{"compound": "lithium gallate", "space_group": "I-42d, tetragonal", "method": "DFT-PBEsol", "computed Eg [eV]": 3.24, "observed": "LiGaO2 (orthorhombic, Pna21): band gap 5.6 eV"}
{"compound": "Y2GaSi2", "space_group": "P4/mbm, tetragonal", "method": "hybrid DFT (HSE06)", "computed Eg [eV]": 0.00}
{"compound": "Mg2PtSi", "space_group": "P63/mmc", "system": "on the lattice of Mg2PtAl", "method": "r²SCAN-L", "computed Eg [eV]": 0.00}
{"compound": "InGa2AlSb4", "space_group": "Amm2, orthorhombic", "system": "(100) biaxial strain, ε = -1%", "method": "B3LYP", "computed Eg [eV]": 1.10}
{"compound": "Na2AcYS4", "space_group": "P2/m", "method": "MS-PBEl", "computed Eg [eV]": 2.94}
{"compound": "Ga7AlN4P4", "space_group": "P3m1, trigonal", "method": "hybrid DFT (HSE06)", "computed Eg [eV]": 0.00}
{"compound": "In2CdF4", "space_group": "I4/mmm, tetragonal", "system": "(001) biaxial strain, ε = +3.6%", "method": "MS-PBEl", "computed Eg [eV]": 1.05}
{"compound": "Ba3Sn2O7", "space_group": "Cmmm", "method": "DD-RSH-CAM", "computed Eg [eV]": 4.75}
{"compound": "MgGa2SiN4", "space_group": "I-42m, tetragonal", "method": "r²SCAN0", "computed Eg [eV]": 5.24}
{"compound": "Y2SSe2", "space_group": "Immm", "system": "-3% biaxial strain in the (100) plane", "method": "hybrid DFT (HSE06)", "computed Eg [eV]": 1.92}
{"compound": "Ta4Nb4MnFe", "space_group": "Cmmm, orthorhombic", "method": "HISS", "computed Eg [eV]": 0.00}
{"compound": "TiTaPd2Si2", "space_group": "Amm2, orthorhombic", "method": "HISS+SOC", "computed Eg [eV]": 0.00}
{"compound": "Sn2GeSi7", "space_group": "Imm2", "method": "DFT (r2SCAN)", "computed Eg [eV]": 0.28}
{"compound": "CrFePd8Au2", "space_group": "Fmmm", "method": "HISS", "remark": "not the ground state", "computed Eg [eV]": 0.00}
{"compound": "KRb2InCl6", "space_group": "R-3, rhombohedral", "system": "fixed Cs2KInCl6 cell", "method": "DFT (r2SCAN)", "computed Eg [eV]": 4.31}
{"compound": "PtNi2Ga", "space_group": "I-4m2, tetragonal", "method": "hybrid DFT (HSE06)", "computed Eg [eV]": 0.00}